Simulation summary

formula	space group	case	method	remark	result
Bi on W's site in free-standing monolayer 2H-WSe2	-	-	rev-vdW-DF2	such values missed their lab check	donor level (+/0) above E_v -0.05 eV; donor level (+/0) below E_c 1.65 eV; ε(+1/0) vs. vacuum -5.37 eV; acceptor level (0/−) above E_v 0.77 eV; acceptor level (0/−) below E_c 0.83 eV; ε(0/-1) vs. vacuum -4.55 eV
zinc-blende GeSi	F-43m	interstitial Au	DD-RSH-CAM	a lower state may be missing; spin-orbit coupling matters here, and is left out; a less sure level; less sure for a partly filled d or f shell; this method missed its lab check	donor level (+/0) above E_v 0.68 eV; donor level (+/0) below E_c 0.33 eV
2H-aluminum nitride	-	complex of an aluminum vacancy and a beryllium-on-aluminum substitution, net spin 0 μB at charge 0 and 1 μB at charge -1	r2SCAN meta-GGA	the spin is unsure; may be a broken-symmetry spin state; this method missed its lab check	acceptor level (0/−) above E_v 0.90 eV; acceptor level (0/−) below E_c 4.01 eV
InAl7N8	Cm	P on Al's site, an ordered alloy, on the 2a site with 4 N neighbours at a mean 1.91 Å	r2SCAN with HSE06 band edges	the host's gap may be too narrow	transition level (2+/0) above E_v 3.58 eV; transition level (2+/0) below E_c 0.95 eV
α-quartz germanium dioxide	No. 152	copper interstitial defect	DD-RSH-CAM	a lower state may be missing; less sure for a partly filled d or f shell; the host's gap may be too wide; this method missed its lab check	double donor level (2+/+) above E_v 4.81 eV; double donor level (2+/+) below E_c 3.85 eV; donor level (+/0) above E_v 8.19 eV; donor level (+/0) below E_c 0.48 eV
3C-SiC	F-43m	interstitial C, in its lowest form at each charge	HSE06 hybrid DFT	not checked against measurements	double donor level (2+/+) above E_v 1.03 eV; linear pressure coefficient of ε(+2/+1) − E_VBM 4 meV/GPa; shift per unit pressure of the (+2/+1) trap depth measured from the conduction band edge, E_C − E_T -7 meV/GPa
A-type lanthanum oxide	-	chlorine interstitial defect	r2SCAN with HSE06 band edges	a lower state may be missing; r2SCAN misplaces the host's 4f levels; the host's gap may be too narrow; the carriers probably lie mostly on the host's atoms; the guest may have taken a host atom's site	transition level (2+/0) above E_v 1.64 eV; transition level (2+/0) below E_c 3.65 eV
wurtzite gallium nitride	No. 186	complex of the nitrogen self-interstitial and the nitrogen self-interstitial, in its lowest form at each charge	HSE06 hybrid DFT	not checked against measurements	double donor level (2+/+) above E_v 1.77 eV; linear pressure coefficient of ε(+2/+1) − E_VBM -9 meV/GPa; shift per unit pressure of the (+2/+1) trap depth measured from the conduction band edge, E_C − E_T 47 meV/GPa